Calculated properties

Crystal	Symmetry	System	Functional	Remark	Result
(0001)-oriented α-Al₂O₃ with a hydroxylated surface (15.3 bridging OH sites/nm²)	-	band of the bend of OH bonded to two Al and Ti (mixed with the bend of OH bonded to two Al; the highest in wavenumber of 4 such; one mode per cell) at the reacting site after the step O-SiMe3* + TiCl4 → O-TiCl3* + SiMe3Cl (earlier: SiMe3(NMe2) binds at O-H and loses NMe2 as HNMe2), cell area 1.4 nm²	rev-vdW-DF2	not checked against measurements; the product may have lower forms	infrared intensity per cell for polarization perpendicular to the surface 2.8 km/mol
single-layer SiSe with the SnS-type structure	-	paraelectric reference structure, own optimized lattice constants	DFT-LDA	not checked against measurements; the gap closes away from the polar form, so it's sensitive to the k-mesh; the gap closes, so it's sensitive to the k-mesh	ΔE vs. the polar structure 36.90 meV per 4-atom cell
zinc-blende GaAs	F-43m	Be on Ga's site next to interstitial Li, charge 0, atom: Li with 1 Be at 2.41 Å, 3 Ga at 2.60 Å and 6 As at 2.68 to 2.89 Å, part of the defect	HSE06 ΔSCF on r2SCAN geometries	such values missed their lab check, which had only other elements; one k-point can split like atoms by about 0.3 eV	Li 1s core-level binding energy shift relative to substitutional Li on the Ga site in charge state -2 3.07 eV
Co	P6₃/mmc, no. 194	B atoms randomly occupying interstitial sites, 3.1 per 100 host sites, ferromagnetic initial configuration	LDA on PBEsol geometries	-	electronic density of states at the Fermi energy, N(E_F) 0.87 states/(eV atom)
diamond-cubic Ge	-	substitutional manganese (Mn_Ge), at the measured lattice, charge -2, spin 5/2, about Td symmetry, nucleus: Mn with 4 Ge at 2.45 to 2.46 Å, part of the defect and with the most spin	HSE06 hybrid DFT	-	spin density integrated over the atom's Voronoi cell 4.628 electrons; N_s↑ − N_s↓ in the atom's PAW sphere 0.041 electrons; p contribution to the site's PAW-sphere spin magnetisation 0.082 electrons; d-orbital spin population in the atom's PAW sphere 4.138 electrons
a parallel bilayer of MoSi2N4 sliding from AbBcBbA BcCaCcB to AbBcBbA CaAbAaC stacking	-	at +2% biaxial strain, sites lettered from the bottom, anions in capitals	rev-vdW-DF2	not checked against measurements; this method probably binds layers somewhat too strongly	interlayer adhesion energy 22.91 meV/Å^2; sliding energy barrier 13.42 meV per unit cell; area-normalised energy barrier to interlayer sliding 1.766 meV/Å^2
reaction in which H₂SO₅ in water oxidizes the silicon–germanium bond of the SiGe model cluster Si(GeH₃)₂(OH)-GeH₃	-	3 more explicit waters, c(etchant) = 1 mol/L, etchant preassembled, oxidation in multiple steps	PBE0-D3(BJ)/SMD//B3LYP-D4	this method missed its lab check; the change with temperature is unreliable; ωB97M-V's barriers for Ge and SiGe are far above those from measured etch rates	decadic logarithm of the Eyring–Polanyi rate per bond in s⁻¹ at 80 °C with the pre-formed etchant complex at 1 mol dm⁻³ -0.5; decadic logarithm of the Eyring–Polanyi rate per bond in s⁻¹ at 130 °C with the pre-formed etchant complex at 1 mol dm⁻³ 0.1
amorphous Ga-Zn oxide (Ga:Zn = 5:1)	-	O atom (bonded to 3 Ga; 3.33 Å from the defect) at interstitial H (charge -1; as a hydroxyl; nearest metals Ga at 2.4 Å, Ga at 2.5 Å, Ga at 2.6 Å, Ga at 2.6 Å and Ga at 2.9 Å)	LAK on r2SCAN geometries	such values missed their lab check; a learned potential made the glass; metals trap two of the electrons; includes a lasting rearrangement of the glass	oxygen-17 quadrupolar coupling C_Q 4.81 MHz
gaseous SiHI2	-	name: diiodosilyl radical	binary-encounter-Bethe (BEB) theory on G0W0 levels//ωB97X-D3(BJ)	not checked against measurements	total electron-impact ionization cross section at 70 eV 14.8 Å²; total electron-impact ionization cross section at 100 eV 13.4 Å²; total electron-impact ionization cross section at 200 eV 9.54 Å²; total electron-impact ionization cross section at 500 eV 5.17 Å²; total electron-impact ionization cross section at 1000 eV 3.03 Å²
amorphous phase of SnO₂	-	one Ne atom, at one cell's bottleneck, in a ring of 4 Sn and 4 O atoms, centred 0.65 Å from the nearest atom of the undisturbed glass, closest contact Ne to O 2.18 Å, at the transition state	r2SCAN+rVV10	a learned potential made the glass; bonds of the glass change	highest harmonic frequency from the guest-only partial Hessian 450 cm-1; guest harm. vib. freq. (2nd highest, glass fixed) 230 cm-1
zinc blende CdTe	-	cadmium-site rhenium (Re_Cd)	DD-RSH-CAM	a charge may not be stable; a further charge may be stable	highest thermodynamically stable charge state 2 e
(101) surface of α-cristobalite SiO₂ with 4.9 Q³ silanols/nm²	-	band of the Si-O stretch of OH bonded to Si (mixed with the bend of OH bonded to Si; motion of the slab's own bonds; the lower in wavenumber of 2 such; 2 modes per cell) at the reacting site after the step O-H* + HfCp2Me2 → O-Hf(C5H5)2Me* + CH4, cell area 1.6 nm²	r2SCAN+rVV10	the product may have lower forms	mean internuclear distance r of the bonds taking part in the stretch 1.624 Å; longitudinal Cartesian force constant between the bonded atoms 27.2 eV/Å²; contribution of the assigned motion to the band 42 %
rearranged form of bare C54-TiSi2(001), after adsorbing 0.6 S per nm²	-	reaction 1/2 S2(g) → S(surface), 1.57 nm² cell	r2SCAN+rVV10	not checked against measurements; a rebuilt layer, which a real surface needn't reach	coverage-averaged reaction energy, 0 → this coverage -3.01 eV
clean wz-ZnO(101̄0) surface	-	Si atom (in C3H9Si; bonded to 3 C, and to O of the surface) of reacted SiMe3Cl (split into C3H9Si (on O) and Cl (on Zn)), θ = 0.75 nm⁻²	r2SCAN ΔSCF on r2SCAN+rVV10 geometries	its lab check passed, but had no case like this; other products may be lower	Si 2p3/2 BE (vs. E_vac of the adsorbate-free surface, one-point calibration to experiment) 106.12 eV
a-InZnO (In:Zn = 1:5)	-	Zn atom (bonded to 4 O; 2.52 Å from the defect) at interstitial H (charge -1; as H on metal; nearest metals Zn at 1.6 Å, Zn at 1.7 Å, Zn at 2.4 Å, Zn at 2.5 Å and In at 3.1 Å)	r2SCAN meta-GGA	such values missed their lab check; a learned potential made the glass; usually not the lowest form at this charge	⁶⁷Zn quadrupolar coupling constant C_Q 25.5 MHz; EFG asymmetry parameter η 0.53
polar orthorhombic (Pca21) Hf0.5Zr0.5O2 with La on 3.12% of the cation sites and F on 1.56% of the anion sites	-	stress-free, one quasi-random Zr16Hf15LaO63F cell, uniform polarization reversal with the polar and spacer layers swapping roles	r2SCAN+rVV10	not checked against measurements	energy difference between the reversed and initial states at fixed dopant positions 14.4 meV per formula unit; switched charge density along c divided by two (P_s) 51.7 μC/cm²